Simulation summary

According to r2SCAN+rVV10//rev-vdW-DF2, atomic H adsorbed on Ru/Si-terminated CsCl-type RuSi(110) precovered with 7.2 Cl per nm² (0.97 nm² cell) (remark: the same calculation in rev-vdW-DF2 missed its lab check on clean surfaces) has a formation energy w.r.t. H<sub>2</sub> gas of -0.15 eV and an adsorption energy penalty vs. the clean surface (positive = weaker binding) of 0.13 eV.